| Compound | Space group | System | Functional | Remark | Result | experiment |
|---|---|---|---|---|---|---|
| tetragonal indium monotelluride | - | - | r²SCAN+rVV10 | - | density 6.28 g/cm³; energy above competing phases 67 meV/atom; cohesive energy 2.95 eV/atom; states at Fermi level 0.02 per eV per atom | density = 6.29 g/cm³ (tetragonal) |
| LiCuF4 | Cmmm | - | r2SCAN | - | largest atomic moment 1.21 μB; magnetisation 0.00 T; lead of parallel spins over the best other order -9 meV per magnetic atom | - |
| L12 MgAl3 | - | - | r2SCAN | - | density 2.54 g/cm³; energy above competing phases 17 meV/atom; cohesive energy 3.12 eV/atom; states at Fermi level 0.34 per eV per atom | - |
| alpha-vanadia | #59 | - | r²SCAN, of the electrons alone, at long wavelengths | - | refractive index 2.238; birefringence 0.529 | refractive index = 2.42 |
| Ga2SiO5 | #2 | - | r2SCAN | - | volume 10 Å³ per atom | - |
| V2WOs | Fm-3m | - | r2SCAN | - | density 14.19 g/cm³; energy above competing phases 20 meV/atom; cohesive energy 6.66 eV/atom; states at Fermi level 0.46 per eV per atom | - |
| LiSrN | P4/nmm | - | HSE06 | - | computed least direct gap 1.76 eV | - |
| Ti6C3O4 | R-3m | wavelength: 633, thickness: 10 | r²SCAN+rVV10, from the optical spectrum | - | plasma energy of the free electrons 3.79 eV | - |
| sodium azide (NaN3) | #59 | - | HSE06 | without LO-TO splitting | highest zone-center phonon 2220 cm⁻¹ | - |
| MgPdSe | F-43m | - | r2SCAN | - | volume 19 Å³ per atom | - |
| Be(N3)Cl | #11 | - | r²SCAN+rVV10 | - | density 2.01 g/cm³; cohesive energy 4.37 eV/atom | - |
| AuAlCl4 | #112 | - | HSE06+D3 | - | magnetic moment 0.0 μB per atom | - |
| NaLiO | #64 | - | r²SCAN+U | - | quadrupole coupling of ⁷Li 0.633 MHz | - |
| lithium cesium molybdate (CsLiMoO4) | #82 | - | r²SCAN+rVV10 | - | volume 20 Å³ per atom | - |
| BaCeNi2P2 | P-3m1 | - | PBEsol | - | resistivity at 300 K of a square wire 8 nm wide 75.4 μΩ cm | - |
| Ba2SrN3H3 | #107 | - | r2SCAN | - | formation energy -0.7 eV per atom | - |
| AgTeSe | #164 | - | PBEsol | - | volume 23 Å³ per atom | - |
| NaBaSi2O6 | #123 | - | r2SCAN | - | magnetic moment 0.0 μB per atom | - |
| hexagonal YGaO3 | P63cm | - | r2SCAN | - | volume 12 Å³ per atom | - |
| YTiNbO6 | P21/c | - | LDA | - | electronic permittivity 5.93; lowest optical vibration at Γ 75 cm⁻¹; highest vibration at Γ, with the longitudinal shift 862 cm⁻¹ | - |
| LaTi2O5F | #1 | - | PBEsol | - | density 4.66 g/cm³ | - |
| Li3H2 | #166 | - | rev-vdW-DF2 | - | formation energy -0.3 eV per atom | - |
| Ca2CdSb2 | Cmc21 | - | HSE06 | - | computed least direct gap 1.04 eV | - |
| Au2HgTl2Bi | R3m | - | r2SCAN | - | volume 27 Å³ per atom | - |